Simulation summary

Within HSE06 on r2SCAN+rVV10 geometries, a free-standing (010) slab of polar orthorhombic (Pca21) Hf0.5Zr0.5O2 with 6 cation layers (polarized along c, alternating planes of hafnium and zirconium, 2 oxygen per 27 Å² of each face exchanged one-to-one for NH) (remark: not checked against measurements; sensitive to the arrangement of H) is found to have a magnitude of the difference between its faces' vacuum levels of 0.01 eV and a change in ionisation energy from the bare film (from the bulk band edge, mean of both faces) of -1.57 eV.

a substrate-free HfO2 film 6 cation layers thick, cut parallel to the (010) plane of the antipolar Pbca crystal (indices for (a, b, c) = (10.0, 5.2, 5.0) Å, 2 H2O(ads) per 50 Å² on each side) was studied in LDA on r2SCAN+rVV10 geometries (remark: not checked against measurements; sensitive to the arrangement of H), where its magnitude of the difference between its faces' vacuum levels equals 0.01 eV.

Within LDA on r2SCAN+rVV10 geometries, a free-standing (100) film of 8 cation layers cut from tetragonal (P42/nmc) ZrO2 (indexed on a 3.6 × 3.6 × 5.2 Å cell, with 2 H2O taken up on each face per 37 Å² cell) (remark: not checked against measurements; sensitive to the arrangement of H) is found to have a magnitude of the difference between its faces' vacuum levels of 0.00 eV.